Simulation summary

PBE0-D3(BJ)//ωB97X-D3(BJ) run on gas-phase dissociative electron attachment e⁻ + Mg(NH2)(NEt2) → Mg(NH2) + NEt2⁻ (remark: not checked against measurements) finished: 0 K thermochemical threshold energy = 2.26 eV
ωB97M-V//ωB97X-D3(BJ) run on dissociative (e,2e) reaction of gas-phase AlCl(OH2) leading to neutral Al(OH2) and the Cl⁺ ion (remark: not checked against measurements; a structure keeps a stray imaginary mode) finished: 0 K thermochemical threshold energy = 18.29 eV
PBE0-D3(BJ)//ωB97X-D3(BJ) run on electron-induced heterolytic cleavage RuH(PF3)4 → Ru(PF3)4⁺ + H⁻ in the gas phase (remark: not checked against measurements) finished: 0 K thermochemical threshold energy = 9.58 eV
B2GP-PLYP-D3(BJ)//ωB97X-D3(BJ) run on ion-pair production in the gas phase (e + SiH(OH)3 → SiH(OH)2⁺ + OH⁻ + e) (remark: not checked against measurements) finished: 0 K thermochemical threshold energy = 10.80 eV
ωB97M-V//ωB97X-D3(BJ) run on the gas-phase dissociative electron attachment e⁻ + SbOF → SbF + O⁻ (remark: not checked against measurements) finished: 0 K thermochemical threshold energy = 3.12 eV
ωB97M-V//ωB97X-D3(BJ) run on dissociative electron attachment to gas-phase InF2I yielding F⁻ and InFI (remark: not checked against measurements) finished: 0 K thermochemical threshold energy = 1.09 eV
r2SCAN-D4//ωB97X-D3(BJ) run on gas-phase dissociative electron attachment e⁻ + RuCp(SiH3)(CO) → Ru(SiH3)(CO)⁻ + Cp (remark: not checked against measurements; a ground state's spin is unsure) finished: 0 K thermochemical threshold energy = 2.69 eV
B2GP-PLYP-D3(BJ)//ωB97X-D3(BJ) run on the gas-phase dissociative ionization e⁻ + Ir(acac)(C2H4) → Ir(C2H4)⁺ + acac + 2 e⁻, acac: acetylacetonato (remark: not checked against measurements) finished: 0 K thermochemical threshold energy = 11.44 eV
r2SCAN-D4//ωB97X-D3(BJ) run on e + GeF4(PH3) → F + GeF3(PH3)+ + 2e (dissociative ionization, gas phase) (remark: not checked against measurements) finished: 0 K thermochemical threshold energy = 12.21 eV
B2GP-PLYP-D3(BJ)//ωB97X-D3(BJ) run on gas-phase dissociative electron attachment e⁻ + ZnEtF → ZnF⁻ + C2H5 (remark: not checked against measurements) finished: 0 K thermochemical threshold energy = 1.04 eV
PBE0-D3(BJ)//ωB97X-D3(BJ) run on the gas-phase dissociative ionization e⁻ + MoF2(OH) → MoF2 + OH⁺ + 2 e⁻ (remark: not checked against measurements) finished: 0 K thermochemical threshold energy = 17.30 eV
B2GP-PLYP-D3(BJ)//ωB97X-D3(BJ) run on process e⁻ + Ge(SH)4 → Ge(SH)3⁻ + SH (DEA, gas phase) (remark: not checked against measurements) finished: 0 K thermochemical threshold energy = 0.27 eV